Crystal	Space group	System	Method	Remark	Result	observed
CsCl-type strontium oxide	-	pressure: 10 GPa	DFT-r2SCAN	-	theoretical E_g (direct) 3.241 eV	SrO (NaCl structure, Fm-3m) at ambient pressure: smallest direct gap 5.79 eV (2 K, at X)
yttrium titanium tantalate (YTiTaO6)	P-31c	-	SevenNet-l3i5 (machine-learned potential)	-	single-crystal elastic constant C44 71.70 GPa; Hill-averaged Poisson ratio 0.298; isotropic aggregate V_P 6.404 km/s; transverse wave speed c_T in a polycrystalline solid 3.432 km/s; elastic-constant Debye temperature T_D 488.1 K	-
thallium ytterbium sulfide TlYbS2	P6_3/mmc	constrained to the CsYbS2 lattice	DFT-r2SCAN	4f levels left out	polycrystalline shear modulus in the Voigt-Reuss-Hill approximation 18.25 GPa; VRH-averaged elastic modulus E 45.68 GPa; single-crystal elastic constant C11 74.37 GPa; single-crystal elastic constant C12 18.48 GPa; single-crystal elastic constant C13 7.68 GPa	-
GeCl2Br2	C2/c	at 3 GPa	HSE06+D3	-	unit-cell parameter a 11.33 angstrom; unit-cell parameter b 5.172 angstrom; unit-cell edge length c 10.20 angstrom; density 3.757 g/cm3; average distance from each atom to its closest neighbor 2.169 angstrom; distance from chlorine to the closest atom in its first coordination shell 2.113 angstrom	-